Computed values

DFT (r2SCAN) gives interstitial vanadium in TiN (space group Fm-3m, no. 225) a Bader charge on V of 0.94 e, a local magnetic moment on V of 0 μ_B, a relaxation volume ΔV_rel of 19.4 Å^3, a shortest V-N interatomic distance of 1.88 Å and a shortest V-Ti interatomic distance of 1.94 Å. PBE0-D3(BJ)//ωB97X-D3(BJ) gives the reaction Mo(C3H5)(C5H5)(CO)2 + SiH2Cl2 → MoH(C5H5)(CO)2 + SiHCl2CH2CHCH2 in the gas phase (remark: not checked against measurements) a 298 K reaction enthalpy of 133.6 kJ/mol. PBEsol on r2SCAN+rVV10 geometries gives KTaO3 perovskite ((111) film at 0% biaxial strain, space group Pm-3m, pseudocubic axes a ≤ b ≤ c) (remark: not checked against measurements) an avg. O Born effective charge (BEC, aa component) of -3.30 e, an avg. O Born effective charge (BEC, bb component) of -3.30 e and a ⟨Z*_cc⟩ of O of -3.30 e. ωB97M-V/SMD//B3LYP-D4 predicts that the intermediate in the aqueous oxidation of the Ge-Ge bond of GeH(OH)2-GeH3 (a cluster model of germanium) by H2O2 with NH3 (3 further explicit waters, etchant at 1 mol/L, its parts already together, multistep oxidation; at this point: adduct) has a Ge-Ge Wiberg bond order (bond to the leaving group) of 0.91, an intrinsic atomic orbital (IAO) charge on the Ge center of 1.03 e and an IAO atomic charge on the departing Ge atom of 0.22 e. r2SCAN ΔSCF on r2SCAN+rVV10 geometries gives a C atom (in a molecule with no bond to the surface; bonded to H, 2 C and Ru; C-C 1.42 Å, C-Ru 2.22 Å; one of 6 alike) of intact adsorbed (benzene)(1,3-cyclohexadiene)ruthenium on non-crystalline SiO2 carrying 4.1 OH per nm² of surface (adsorbed at an areal density of 0.69/nm²) (remark: not checked against measurements; one small patch, and a learned potential made the glass; the surface is metastable, as it has a lower form) a core-level C 1s binding-energy shift (relative to C bonded to H, 2 C and Ru in gaseous Ru(C6H6)(chd), a mean over 6 such atoms) of -0.18 eV, an initial-state part of the C 1s shift (relative to C bonded to H, 2 C and Ru in gaseous Ru(C6H6)(chd), a mean over 6 such atoms) of 0.55 eV and a final-state (screening) part of the C 1s shift (relative to C bonded to H, 2 C and Ru in gaseous Ru(C6H6)(chd), a mean over 6 such atoms) of -0.73 eV. RPBE//rev-vdW-DF2 gives the reaction MoH2Cp2* → MoH2(Cp)* + (Cp)* on Mo(321) precovered with 1.8 (Cp) per nm² (surface cell area 1.67 nm²) (remark: the barrier may be far too high, as the path may not begin at the reactant's lowest pose) a transition-state destabilisation relative to the clean surface, both energies referenced to the gas (positive = less stable) of 2.33 eV. LDA on PBEsol geometries predicts that a random distribution of Zn on the Si sublattice of NiSi (space group Pnma, no. 62) (12% of Si sites, equivalent to 6.2 per 100 total lattice sites) (remark: a cell changed shape, which a film might not allow) has a g(E_F), electronic density of states per atom at the Fermi level of 0.25 states/(eV atom). rev-vdW-DF2 gives Pt adsorbed on free-standing monolayer 1T-ZrS2 (remark: one charge is never the lowest in HSE06 (negative U); such values missed their lab check) a charge-state transition level (0/+) referenced to the VBM of 0.00 eV, a charge-state transition level (0/+) under the CBM of 1.14 eV and a (+1/0) transition level referenced to vacuum of -6.60 eV. HISS gives an S-treated OSi2≡Si dangling bond near the interface of the HfO2/SiO2 bilayer on Si(001) (0.5 Å from the bottom SiO2/Si(001) interface (interface 4), on the Si side) (remark: one site in one model; the site was built around H, so may be tight; a lower structure may be missing; the passivant also bonds to other atoms; its rebonding leaves an atom further out short of a bond; not checked against measurements) a binding energy of S relative to a free S atom (positive if bound), charge state +1 before and after binding of 3.75 eV, a binding energy of S relative to a free S atom (positive if bound), charge state 0 before and after binding of 3.77 eV and an energy gained on binding a free sulfur atom when the Fermi level lies at the valence band maximum of silicon of 3.75 eV. r2SCAN+rVV10 gives P21/c HfO2 with 9.38% of the cations replaced by Sc and 9.38% by V (cell and ions relaxed to zero stress, single Hf26Sc3V3O64 SQS cell) a unit-cell angle β of 98.7 deg and a unit-cell volume per cation site of 33.92 Å^3. transition-state theory on HSE06//r2SCAN+rVV10 with r2SCAN+rVV10's prefactor gives an adsorbed Ga monomer on ML 1T-SnS2 (remark: the same calculation in r2SCAN+rVV10 missed its lab check on barriers; the program warned about an electronic state; may depend on the cell and k-mesh) a single-path hopping rate in the most favorable direction at 25 °C of 1.4e+10 s⁻¹ and a single-path hopping rate in the most favorable direction at 100 °C of 3.6e+10 s⁻¹. r2SCAN+rVV10 gives a single In adatom on suspended single-layer 1H-MoS2 in which one vertical S pair is replaced by O (adsorbed state, relaxed) (remark: this method missed its lab check) a distance from the sheet's mid-plane of 3.35 Å. PBEsol ΔSCF on r2SCAN+rVV10 geometries predicts that a C atom (in C9H21O3Ti; bonded to H, O and 2 C; C-O 1.43 Å, C-C 1.52 Å) of the adsorbed product of the step O-H* + Ti(OiPr)4 → O-Ti(OiPr)3* + iPrOH on hydroxylated (0001) surface of wurtzite ZnO with 5.6 bridging OH groups per nm² (adsorbed at an areal density of 0.92/nm²) (remark: its lab check passed, but had no case like this; the slab has an unscreened polarization field; the slab's own field lowers the top's lines by roughly 0.2 eV against the substrate's; the product may have lower forms) has a binding energy E_b of the carbon 1s level with respect to the vacuum level of the surface without adsorbates (calibrated to one measured line) of 289.39 eV. ωB97M-V/SMD//B3LYP-D4 predicts that the wet-etch step cleaving the Si-H bond of SiH(CH3)2-H (cluster model of H-rich SiC or SiCO) with OH⁻ in water (extra explicit waters: 3, etchant: 1 M, mechanism: associative) (remark: this method missed its lab check) has an electronic energy of the product complex relative to the isolated reactants of -99.8 kJ/mol. DFT (r2SCAN) predicts that an arsenic substitutional on nitrogen neighboring an arsenic substitutional on nitrogen (As_N–As_N) in wurtzite GaN (μ_tot(q = +2) = 0 μB, μ_tot(q = +1) = 1 μB) (remark: such energies were too low in their lab check) has a classical (Franck-Condon) emission energy for radiative electron capture at charge +2 of 0.94 eV and a vertical optical transition energy for hole ionization at q = +2 of 1.43 eV. DFT (r2SCAN) gives an O atom (bonded to 1 In and 2 Ga; 2.58 Å from the defect) at interstitial H (charge -1; as H on metal; nearest metals In at 1.8 Å, In at 2.0 Å, Ga at 2.7 Å, Ga at 2.9 Å and Ga at 3.0 Å) in indium gallium oxide (amorphous, 1 In per 2 Ga) (remark: such values missed their lab check; a learned potential made the glass; usually not the lowest form at this charge) a C_Q(¹⁷O) of -4.95 MHz and a quadrupolar asymmetry parameter η_Q of 0.87.